We ran r²SCAN on Ni3Zn2Al2 (space group R-3m) and found that its lightness in the CIE L*a*b* color space is 82, its CIELAB a* (+ red, − green) is 0.00, its CIELAB yellow-blue coordinate b* is 19 and its chroma in the CIE L*a*b* colour space is 19.
We ran r²SCAN on B2Co2La3N3 (space group I4/mmm) and found that its lightness in the CIE L*a*b* color space is 70, its CIELAB a* (+ red, − green) is 1, its CIELAB yellow-blue coordinate b* is 6 and its chroma in the CIE L*a*b* colour space is 6.
When Ca2LiPt4Si3 (space group P-4m2) is calculated with r²SCAN, the lightness in the CIE L*a*b* color space is 78, the CIELAB a* (+ red, − green) is 0.00, the CIELAB yellow-blue coordinate b* is 6 and the chroma in the CIE L*a*b* colour space is 6.
We ran r²SCAN on Ga3In2Mg8 (space group Cmmm) and found that its lightness in the CIE L*a*b* color space is 86, its CIELAB a* (+ red, − green) is 1, its CIELAB yellow-blue coordinate b* is -3 and its chroma in the CIE L*a*b* colour space is 3.
We ran r²SCAN on Zr6CoGe2 (space group P-62m) and found that its lightness in the CIE L*a*b* color space is 78, its CIELAB a* (+ red, − green) is -2, its CIELAB yellow-blue coordinate b* is 3 and its chroma in the CIE L*a*b* colour space is 4.
When TiIrCu (space group Cmcm) is calculated with r²SCAN, the lightness in the CIE L*a*b* color space is 77, the CIELAB a* (+ red, − green) is 2, the CIELAB yellow-blue coordinate b* is -1 and the chroma in the CIE L*a*b* colour space is 2.
We ran r2SCAN+rVV10 on BiCuSe3 (space group C2/m) and found that its lightness in the CIE L*a*b* color space is 70, its CIELAB a* (+ red, − green) is -1, its CIELAB yellow-blue coordinate b* is -1 and its chroma in the CIE L*a*b* colour space is 2.
When InIr2La2 (space group C2/c) is calculated with r²SCAN, the lightness in the CIE L*a*b* color space is 75, the CIELAB a* (+ red, − green) is 1, the CIELAB yellow-blue coordinate b* is 1 and the chroma in the CIE L*a*b* colour space is 2.